Computed values

When FeGaAl [I4mm] is calculated with r2SCAN, the modulus of rigidity (G) is 98 GPa and the Young's modulus (Y) is 231 GPa.
When Nb2Cr3Si (niobium chromium silicide) [P63/mmc] is calculated with r2SCAN, the modulus of rigidity (G) is 128 GPa and the Young's modulus (Y) is 325 GPa.
When RbAlTi3O8 (rubidium aluminum titanium oxide) [Cm] is calculated with r2SCAN, the modulus of rigidity (G) is 65 GPa and the Young's modulus (Y) is 171 GPa.
When the Pd-Cu-Au-Zn compound PdCu6Au6Zn3 [P4/mmm] is calculated with r2SCAN, the modulus of rigidity (G) is 24 GPa and the Young's modulus (Y) is 69 GPa.
When the Mg-Zr-Zn compound MgZrZn4 [F-43m] is calculated with r2SCAN, the modulus of rigidity (G) is 32.4 GPa and the Young's modulus (Y) is 87.2 GPa.
We ran r2SCAN on LiBa2Sr4CuZnSc4O10Te4 [C222] and found that its modulus of rigidity (G) is 51 GPa and its Young's modulus (Y) is 126 GPa.
We ran r2SCAN on KMg12O10F5 [P4/mmm] and found that its modulus of rigidity (G) is 91 GPa and its Young's modulus (Y) is 221 GPa.
We ran r2SCAN on RbHfO3 (rubidium hafnium oxide) [Pm-3m] and found that its modulus of rigidity (G) is 72 GPa and its Young's modulus (Y) is 185 GPa.